According to rVV10, As_O (site 1 of 2) in tritin tetraoxide [P21/c] (1/16 substitution) (remark: doubtful: the moment doesn't fit the electron count, so bands are partly filled on this k-mesh) has a total spin magnetic moment of the cell of 0.881 μ_B and a largest atomic spin magnetic moment of 0.269 μ_B.
At the SOGGA level, Ge_Bi in bismuth indate [R3c] (1/8 substitution) shows a total spin magnetic moment of the cell of 0.999 μ_B and a largest atomic spin magnetic moment of 0.325 μ_B.
At the PBE0 level, neutral V_Rb (site 1 of 2) in Rb-Zn-Pb-Sn compound Rb4Zn2PbSn [Amm2] (calculated in a cell of 32 atoms) (remark: doubtful) shows a total spin magnetic moment of the cell of 1 μ_B.
According to mBEEF, neutral Na_i in CsNaPb2Br6 (cesium sodium lead bromide) [R3] (calculated in a cell of 30 atoms) (remark: doubtful: the moment doesn't fit the electron count, so bands are partly filled on this k-mesh) has a total spin magnetic moment of the cell of 0.787 μ_B and a largest atomic spin magnetic moment of 0.089 μ_B.
At the rVV10 level, P_S (site 7 of 9) in Hf3Zr2S9Se [P3m1] (1/27 substitution) (remark: doubtful) shows a total spin magnetic moment of the cell of 0.123 μ_B and a largest atomic spin magnetic moment of 0.035 μ_B.
According to HSE06, neutral V_K in CsKSb3 (cesium potassium antimonide) [Fmmm] (calculated in a cell of 30 atoms) (remark: doubtful) has a total spin magnetic moment of the cell of 0.000 μ_B and a largest atomic spin magnetic moment of 0.000 μ_B.
At the r2SCAN level, neutral O_i in Ba2SrV2O8 (barium strontium vanadium oxide) [R-3m] (calculated in a cell of 26 atoms) shows a total spin magnetic moment of the cell of 2 μ_B and a largest atomic spin magnetic moment of 1.102 μ_B.
At the LDA level, N_O (site 3 of 9) in K3TaNb2O9 (potassium tantalum niobium oxide) [Pm] (1/18 substitution) shows a total spin magnetic moment of the cell of 1 μ_B and a largest atomic spin magnetic moment of 0.629 μ_B.
According to TASK, Sb_Te in CsRbHgTe (cesium rubidium mercury telluride) [F-43m] (1/8 substitution) has a total spin magnetic moment of the cell of 1 μ_B.
According to PBEsol+SOC, Sb substituting for S (5-fold site) in SrSnS3 [Cmcm] (1 in 18) (remark: doubtful: the moment doesn't fit the electron count, so bands are partly filled on this k-mesh) has a total spin magnetic moment of the cell of 0.810 μ_B, a largest atomic spin magnetic moment of 0.213 μ_B and a maximum absolute site-resolved orbital moment m_orb of 0.028 μ_B.
At the r2SCAN+D3(BJ)-ATM level, neutral Al_P (site 3 of 7) in In5GaAlP7 (indium gallium aluminum phosphide) [R3m] (calculated in a cell of 42 atoms) (remark: doubtful) shows a total spin magnetic moment of the cell of 0.248 μ_B and a largest atomic spin magnetic moment of 0.035 μ_B.
At the WC level, neutral V_Si in Zn2GeSi2O8 [P-1] (calculated in a cell of 26 atoms) shows a total spin magnetic moment of the cell of 4 μ_B and a largest atomic spin magnetic moment of 0.798 μ_B.
According to HSE06+D3(BJ), Sn_In (4-fold site) in ordered In1.5Al0.5Se3 [Cm] (1/12 substitution) (remark: doubtful) has a total spin magnetic moment of the cell of 0.000 μ_B and a largest atomic spin magnetic moment of 0.000 μ_B.
At the MS1 level, Si_O in burnt lime (1/16 substitution) shows a total spin magnetic moment of the cell of 2 μ_B and a largest atomic spin magnetic moment of 0.512 μ_B.
According to r2SCAN+D4, Cu_Zn in Mg2ZnS2Se [Cmc21] (1/8 substitution) has a total spin magnetic moment of the cell of 1 μ_B and a largest atomic spin magnetic moment of 0.437 μ_B.
At the EV93 level, P substituting for O in Na2CdTiO4 [I-4] (1 in 16) shows a total spin magnetic moment of the cell of 1.002 μ_B and a largest atomic spin magnetic moment of 0.351 μ_B.